Simulation summary

Formula; Symmetry; Case; Theory; Result
MnCa3C4; C2/m, #12; -; GGA-PBEsol; "mean density of states in a window of roughly ±0.2 eV centred on EF 0.397 states/eV per atom; electron spin polarization in an energy window around EF -42.36 %; Hill-averaged shear modulus GH 36.99 GPa; VRH-averaged elastic modulus E 94.23 GPa; largest on-site spin moment 2.054 Bohr magnetons; ν (Hill average) 0.274"
ZnCd2; C2/m, #12; at the lattice parameters of Au2Zn; optB86b-vdW; "mean density of states in a window of roughly ±0.2 eV centred on EF 0.293 states/eV per atom; mean Fermi velocity ⟨vF⟩ 13.44 10⁵ m/s"
Mo5TiGe2; P-4m2, #115; -; TM; mean density of states in a window of roughly ±0.2 eV centred on EF 0.465 states/eV per atom
Ag2AuSc; P4mm, #99; -; LDA; "mean density of states in a window of roughly ±0.2 eV centred on EF 0.429 states/eV per atom; mean Fermi velocity ⟨vF⟩ 5.707 10⁵ m/s"
Rh3AsP; I212121, #24; (100) biaxial strain, ε∥ = +2.4%, ε⊥ = 0; r²SCAN+rVV10+SOC; "mean density of states in a window of roughly ±0.2 eV centred on EF 0.501 states/eV per atom; total energy per atom referenced to zero strain 24.37 meV atom⁻¹; mean biaxial stress (tension positive) 10.60 GPa"
CuIn; Cmcm, #63; -; r²SCAN; "mean density of states in a window of roughly ±0.2 eV centred on EF 0.332 states/eV per atom; mean Fermi velocity ⟨vF⟩ 11.01 10⁵ m/s; orientationally averaged unscreened plasma frequency 8.484 eV; ρ × λ (directional average) 8.769 10⁻¹⁶ Ω m²"
Nb2P3; P-6m2, #187; -; HSE; mean density of states in a window of roughly ±0.2 eV centred on EF 0.523 states/eV per atom
Zr3HfSc; Cm, #8; (001) biaxial strain, ε∥ = +2.4%, ε⊥ = 0; vdW-DF2; "mean density of states in a window of roughly ±0.2 eV centred on EF 1.702 states/eV per atom; total energy per atom referenced to zero strain 15.05 meV atom⁻¹; mean biaxial stress (tension positive) 4.052 GPa"